DFT results

Within r2SCAN, TlInMnSnI6 [R3] is found to have an electron band mass of 0.43 m₀.
orthorhombic InTaO4 [Cmcm, No. 63] (-2.4% equibiaxial strain in (001)) was studied in r2SCAN, where its electron band mass equals 0.56 m₀.
orthorhombic CaO2 [Pna21, No. 33] was studied in r2SCAN (remark: doubtful), where its electron band mass equals 1.95 m₀.
Within PBEsol, orthorhombic Cd2Mg3S3Se2 [Imm2, No. 44] (+0.8% equibiaxial strain in (010)) is found to have an electron band mass of 0.18 m₀.
Within r2SCAN+D3(BJ), rhombohedral SiNH6F [R3m, No. 160] is found to have an electron band mass of 0.61 m₀.
Within PBEsol, Hg2Zn3S4Se [I-4m2] is found to have an electron band mass of 0.07 m₀.
monoclinic Tl2SnF2Cl4 [C2/m, No. 12] (+2% equibiaxial strain in (001), other strain components zero) was studied in rev-vdW-DF2, where its electron band mass equals 0.90 m₀.
monoclinic InSH [Pm, No. 6] was studied in r2SCAN+D3(BJ), where its electron band mass equals 0.33 m₀.
Within HSE12, tetragonal Li2MgSnTe4 [I-4, No. 82] (remark: doubtful) is found to have an electron band mass of 0.46 m₀.
Within MGGAC, triclinic KIBr6 [P-1, No. 2] (remark: doubtful) is found to have an electron band mass of 1.14 m₀.
Within r2SCAN, GaAl5P4As2 [Cm] (remark: doubtful) is found to have an electron band mass of 0.42 m₀.
Within PBEsol, chalcopyrite CdSnP2 (shear strain of +1.8% between the [110] and [001] directions) is found to have an electron band mass of 0.04 m₀. Experimentally, unstrained CdSnP2 (chalcopyrite, I-42d) has an electron mass of 0.036 m_e (300 K).
tetragonal Ge2ZrSnO6 [P4/mmm, No. 123] was studied in PBEsol, where its electron band mass equals 0.28 m₀.
tetragonal Mg2CdZn2Se5 [I-4m2, No. 119] was studied in TASK, where its electron band mass equals 0.23 m₀.
orthorhombic Nb2MoO8 [Cmm2, No. 35] (+1% equibiaxial strain in (001)) was studied in PBEsol, where its electron band mass equals 1.38 m₀.
BaCuAs [I41md] was studied in r2SCAN (remark: doubtful: the gap is so narrow that the bands may be inverted), where its electron band mass equals 0.10 m₀.